Computed values

formula, case, theory, remark, result
dimerized Si(100)-(2×1) with one terminal Si-H bond per dimer atom, "etch step (*Si)2(*SiH)Si• + CF4(g) → (*Si)2(*SiH)SiF + CF3(g) (the dangling bond taking F from CF4), supercell cross-section 1.18 nm²", rev-vdW-DF2//r2SCAN+rVV10, not checked against measurements, reactant adsorption energy (negative if bound) -0.17 eV; relative energy of the separated products (separated reactants = 0) -0.25 eV; E(adsorbed products) − E(separated reactants) -0.38 eV; E_des of the gaseous product 0.13 eV
"hydroxylated (101) surface of α-cristobalite SiO2, 4.9 OH nm⁻², all single silanols", "reaction O-WCl4* + NH3 → O-WCl3(NH2)* + HCl (co-reactant's ligand exchange; following O-H* + WCl5 → O-WCl4* + HCl; the grafted W is bonded to one O and one OH of the surface), periodic surface cell, 1.63 nm²", rev-vdW-DF2//r2SCAN+rVV10, not checked against measurements, "adsorption energy before reaction (negative if bound) -1.58 eV; reaction energy after desorption of the gaseous product, relative to the separated reactants 0.13 eV; energy of reaction from isolated reactants to isolated products, at the best site identified 0.04 eV; reaction energy to the adsorbed product state, referenced to the separated reactants, before desorption -0.35 eV; ΔE_des of the gaseous product 0.48 eV"
"GaAs(001)-β2(2×4), clean", "reaction H2O(g) → OH* + H* (dissociative adsorption; OH goes to the Ga atom and H to the As atom) at a threefold atom at the trench's edge and the dimer atom that it bears (bare Ga and bare As), periodic surface cell, 2.55 nm²", rev-vdW-DF2//r2SCAN+rVV10, not checked against measurements, adsorption energy before reaction (negative if bound) -0.67 eV; energy change on going from the separated reactants to the product -0.38 eV
"fluorinated wurtzite ZnO(10-10), with 11.9 F per nm²", "ligand transfer F* + SiH4 → H* + SiH3F, which hands H to a top Zn atom (originally bonded to 4 F and 1 O), 1.34 nm² cell", ωB97M-V//r2SCAN+rVV10, "not checked against measurements; the surface is metastable, as it has a lower form", "adsorption energy before reaction (negative if bound) -0.32 eV; ΔE_r from isolated reactants to desorbed products 0.24 eV; reaction energy to the adsorbed products, referenced to the separated reactants, excluding desorption -0.48 eV; energy change on desorption of the gaseous product 0.71 eV; reaction energy ΔE = E(separated products) − E(separated reactants), lowest-energy surface structure found -0.08 eV"
2×1-reconstructed Ge(100) with each dimer atom terminated by one H, "reaction Ge-H* + ZrCl4 → Ge-ZrCl3* + HCl (ligand exchange on a hydrogen-ended surface), periodic surface cell, 1.28 nm²", HSE06-D3(BJ)//r2SCAN+rVV10, not checked against measurements, "adsorption energy before reaction (negative if bound) -0.81 eV; reaction energy after desorption of the gaseous product, relative to the separated reactants 0.80 eV; reaction energy to the adsorbed product state, referenced to the separated reactants, before desorption 0.37 eV; ΔE_des of the gaseous product 0.43 eV"
a-Al2O3 with 7.2 F/nm², "ligand transfer F* + Ga(NMe2)3 → NMe2* + GaF(NMe2)2, which hands NMe2 to a top Al atom (originally bonded to 2 O and 2 F), 1.11 nm^2 surface supercell", r2SCAN+rVV10, "not checked against measurements; one patch of a glass that a learned potential made; the surface is metastable, as it has a lower form", "adsorption energy before reaction (negative if bound) -2.17 eV; ΔE_r from isolated reactants to desorbed products 0.26 eV; reaction energy to the adsorbed products, referenced to the separated reactants, excluding desorption -1.25 eV; energy change on desorption of the gaseous product 1.52 eV"
(0001) surface of β-Si3N4 terminated by NH2 (6.0 nm⁻²) and NH (6.0 nm⁻²), "etch step (*N)SiF3 + PF3(g) → *N(PF2) + SiF4(g) (PF3 breaking the last Si-N back bond; once the site has reacted with 2 HF), supercell cross-section 1.50 nm²", HSE06-D3(BJ)//r2SCAN+rVV10, not checked against measurements, "reactant adsorption energy (negative if bound) -0.33 eV; relative energy of the separated products (separated reactants = 0) 0.06 eV; energy of reaction for the most favourable site examined, with reactants and products at infinite separation -0.14 eV; E(adsorbed products) − E(separated reactants) -0.20 eV"
ZnF2(110), "ligand transfer F* + SOCl2 → Cl* + SOFCl, which hands Cl to a top Zn atom (originally bonded to 5 F), 1.65 nm^2 surface supercell", ωB97M-V//r2SCAN+rVV10, not checked against measurements, "adsorption energy before reaction (negative if bound) -0.97 eV; ΔE_r from isolated reactants to desorbed products -0.27 eV; reaction energy to the adsorbed products, referenced to the separated reactants, excluding desorption -0.49 eV; energy change on desorption of the gaseous product 0.22 eV; reaction energy ΔE = E(separated products) − E(separated reactants), lowest-energy surface structure found -0.45 eV"
"amorphous Si2N2O with surface concentrations [NH2] = 1.7 nm⁻², [OH] = 3.4 nm⁻² and [NH] = 3.4 nm⁻²", "etch step (*N)(*O)2SiF + H2O(g) → (*O)2SiF(OH) + *NH (H2O breaking the Si-N back bond), reactive Si (initial bond lengths to F, O, O, N of 1.59, 1.62, 1.62, 1.70 Å), scission of the 1.70 Å bond, 1.18 nm² supercell", RPBE//r2SCAN+rVV10, "not checked against measurements; one patch of a glass that a learned potential made; one site of one small amorphous model; the surface is metastable, as it has a lower form", reactant adsorption energy (negative if bound) -0.44 eV
fluorinated β-Ga2O3(010) with 11.6 F/nm², "ligand transfer F* + CH3COCl → Cl* + CH3COF, which hands Cl to a top Ga atom (originally bonded to 3 F and 2 O), 1.37 nm^2 surface supercell", HSE06-D3(BJ)//r2SCAN+rVV10, "not checked against measurements; the surface is metastable, as it has a lower form", adsorption energy before reaction (negative if bound) -1.10 eV
Si0.5Ge0.5(100) (2×1) reconstruction with one Cl on each atom of the dimers, "etch step (*Ge)(*Si)SiCl2 + Cl(g) → (*Ge)SiCl3 + *Si• (Cl• breaking the Si-Si back bond; once the site has reacted with 1 Cl2), 1.22 nm^2 surface supercell", HSE06-D3(BJ)//r2SCAN+rVV10, not checked against measurements; includes the strain of a crowded layer; one random arrangement of the alloy; without the halogen atom's spin-orbit coupling, adsorption energy before reaction (negative if bound) -0.27 eV
otherwise clean InN(11-20), "reaction H2(g) + Cl* → H* + HCl(g) (exchange with a surface group; the molecule's H atom bonds to the surface group's Cl atom, and the rest of the molecule stays on the surface) at a surface In atom, a neighbouring N bears H, 1.40 nm² cell", rev-vdW-DF2//r2SCAN+rVV10, not checked against measurements, "adsorption energy before reaction (negative if bound) -0.09 eV; reaction energy after desorption of the gaseous product, relative to the separated reactants 1.18 eV"
adsorbate-free InP(110), "etch step COF2(g) → COF (on 1 P) + F (on 1 In) (COF2 breaking its C-F bond), 1.47 nm^2 surface supercell", RPBE//r2SCAN+rVV10, not checked against measurements; the adsorbed state is a chemically bound adduct; the path starts from an adduct, adsorption energy before reaction (negative if bound) 0.08 eV
clean (100) surface of TiN, "reaction Zr(NEtMe)4 → Zr(NEtMe)3* + NEtMe* (dissociative adsorption), periodic surface cell, 1.16 nm²", r2SCAN+rVV10, not checked against measurements, "adsorption energy before reaction (negative if bound) -3.03 eV; energy change on going from the separated reactants to the product -2.47 eV; ΔE_rxn from the separated reactants to the product, at the most favourable site found -2.78 eV"
"InAs (111)B (clean, 2x2 reconstruction)", "reaction HCl(g) → Cl* + H* (dissociative adsorption) at two atoms of one trimer (bare As and bare As), periodic surface cell, 1.92 nm²", ωB97M-V//r2SCAN+rVV10, not checked against measurements, "adsorption energy before reaction (negative if bound) -0.25 eV; energy change on going from the separated reactants to the product 1.13 eV; ΔE_rxn from the separated reactants to the product, at the most favourable site found 1.12 eV"
LiF(100), "ligand transfer F* + SiHCl3 → Cl* + SiHFCl2, which hands Cl to a top Li atom (originally bonded to 5 F), 1.18 nm^2 surface supercell", HSE06-D3(BJ)//r2SCAN+rVV10, not checked against measurements, "adsorption energy before reaction (negative if bound) -0.60 eV; ΔE_r from isolated reactants to desorbed products -0.32 eV; reaction energy to the adsorbed products, referenced to the separated reactants, excluding desorption -0.90 eV; energy change on desorption of the gaseous product 0.58 eV"
otherwise H-covered diamond(111), "reaction H(g) + SiH3* → SiH2* + H2(g) (abstraction by a radical) at a surface C atom, a neighbouring C bears H, 0.88 nm² cell", HSE06-D3(BJ)//r2SCAN+rVV10, not checked against measurements, "adsorption energy before reaction (negative if bound) 0.01 eV; reaction energy after desorption of the gaseous product, relative to the separated reactants -0.70 eV; reaction energy to the adsorbed product state, referenced to the separated reactants, before desorption -0.76 eV; ΔE_des of the gaseous product 0.06 eV"
"AlN(10-10) terminated by Al–NH2 and N–H groups (one per surface Al and N, respectively)", "reaction N-AlMeCl* + NH2 → N-AlCl(NH2)* + Me (ligand's substitution by a radical; following N-H* + AlMe2Cl → N-AlMeCl* + CH4; the grafted Al is bonded to one N and one NH2 of the surface), slab area 0.93 nm² per cell", HSE06-D3(BJ)//r2SCAN+rVV10, not checked against measurements; no other adsorption site was searched, reactant adsorption energy (negative if bound) -0.21 eV
anatase TiO2(001) surface hydroxylated with 4.7 singly coordinated (terminal) OH per nm², "reaction OH* + MeSO3H → O3SMe* + H2O (surface group's replacement), periodic surface cell, 1.28 nm²", ωB97M-V//r2SCAN+rVV10, not checked against measurements, "adsorption energy before reaction (negative if bound) -0.95 eV; reaction energy after desorption of the gaseous product, relative to the separated reactants -0.63 eV; reaction energy to the adsorbed product state, referenced to the separated reactants, before desorption -1.37 eV; ΔE_des of the gaseous product 0.74 eV"
amorphous HfO2 with 6.7 OH per nm², "reaction O-ZrCl3* + H2O → O-ZrCl2(OH)* + HCl (co-reactant's ligand exchange; following O-H* + ZrCl4 → O-ZrCl3* + HCl; the grafted Zr is bonded to one O and one OH of the surface), 1.19 nm² cell", rev-vdW-DF2//r2SCAN+rVV10, not checked against measurements; includes a rearrangement of the surface; one patch of a glass that a learned potential made, reactant adsorption energy (negative if bound) -0.98 eV
clean InSb(110), "reaction Zn(C2H5)2(g) → ZnC2H5* + C2H5* (dissociative adsorption; ZnC2H5 goes to the Sb atom and C2H5 to the In atom) at two bonded surface atoms (bare In and bare Sb), 1.80 nm² cell", RPBE//r2SCAN+rVV10, not checked against measurements, adsorption energy before reaction (negative if bound) 0.32 eV; energy change on going from the separated reactants to the product 0.05 eV
"hydroxylated monoclinic ZrO2(-111), with 4.5 bridging OH per nm²", "reaction O-H* + Sn(NMe2)4 → O-Sn(NMe2)3* + HNMe2 (first ligand exchange), 1.33 nm² cell", HSE06-D3(BJ)//r2SCAN+rVV10, not checked against measurements; includes a rearrangement of the surface, reactant adsorption energy (negative if bound) -2.38 eV
bare Re(0001), "reaction W(CO)6 → W(CO)5* + CO* (dissociative adsorption), 1.05 nm² cell", RPBE//r2SCAN+rVV10, not checked against measurements, "adsorption energy before reaction (negative if bound) -0.62 eV; energy change on going from the separated reactants to the product -0.66 eV; ΔE_rxn from the separated reactants to the product, at the most favourable site found -1.38 eV"